Calculated properties

Task: estimate the PBEsol on HSE06 geometries result for Au on Si's site in 4H-SiC [P63mc] (4H polytype, charge -2, spin 1/2, on the hexagonal site of Si, about Cs symmetry, nucleus: Si with 4 C at 1.82 to 1.90 Å, 3.1 Å from the atom with the most spin, mean of 4 alike) (remark: the isotropic part lacks core polarization).
Answer: A_iso(²⁹Si) 8.48 MHz and ²⁹Si dipolar hyperfine coupling T (A∥ = a_iso + 2T) -0.25 MHz

Q: What does DD-PBE0 on HSE06 geometries give for Ga on Si's site next to interstitial Mn in diamond cubic Si [Fd-3m] (charge 0, spin 2, about Cs symmetry, nucleus: Si with 3 Si at 2.34 to 2.39 Å, 1 Ga at 2.45 Å and 1 Mn at 2.77 Å, 2.77 Å from the atom with the most spin) (remark: the isotropic part lacks core polarization)?
A: The A_iso(²⁹Si) is -6.12 MHz and the ²⁹Si dipolar hyperfine coupling T (A∥ = a_iso + 2T) is -1.03 MHz.